Simulation summary

rev-vdW-DF2 run on clean anatase TiO2(101) surface, ordered monolayer of the phosphonic acid C6H6F9O3P (R-PO(OH)2 → RPO3H* + H*, R = 1H,1H,2H,2H-perfluorohexyl, H* on a surface anion), 2.07 molecules/nm², 2 per cell (remark: this kind of calculation missed its lab check; such tilts were far too large) finished: average inclination of the tails to the substrate normal = 69.5 deg
LAK on r2SCAN geometries run on In-Ga-Zn oxide (amorphous, 3:1:1 metal atomic ratio), O atom (of a hydroxyl; neighbours Ga at 1.88 Å (which has 4 O), Zn at 2.15 Å (5 O), In at 2.32 Å (6 O); H at 1.023 Å; 1.02 Å from the defect) at interstitial H (charge +1; as a hydroxyl; nearest metals In at 2.5 Å, Ga at 2.6 Å, Zn at 2.6 Å, In at 2.6 Å and In at 2.7 Å) (remark: such values missed their lab check; a learned potential made the glass) finished: C_Q (e²qQ/h) of ¹⁷O = -3.88 MHz, electric-field-gradient (EFG) asymmetry η = 0.77